## Zr2Mn (space group I4/mcm)
DFT (PBE) results
formation energy: -0.02 eV per atom

## PtPoO4 (space group P2_1/c)
r²SCAN+rVV10 results
formation energy: -0.89 eV per atom

## W2ErB2 (space group C2/c)
DFT (PBE) results
formation energy: -0.09 eV per atom

## titanium monoselenide (space group Pnma)
DFT (PBE) results
formation energy: -1.12 eV per atom
experimental value: TiSe (phase not stated): formation enthalpy = -222 kJ/mol (298.15 K, provisional value, uncertainty 42 kJ/mol, phase homogeneity range uncertain, calorimetry)